Simulation summary

| compound | space group | case | functional | remark | migration barrier (in all three dimensions) [eV] | top of the highest hop in which the guest moves (above the lowest guest-vacancy pair) [eV] |
|---|---|---|---|---|---|---|
| cubic rhodium aluminide (RhAl) | Pm3̄m, #221 | Cd diffusion by exchange with a vacancy, on Rh's site, paired with a vacancy of Rh | optB86b-vdW on r2SCAN geometries | not checked against measurements; an upper bound; activation energies built on it missed their lab check | 3.30 | 1.28 |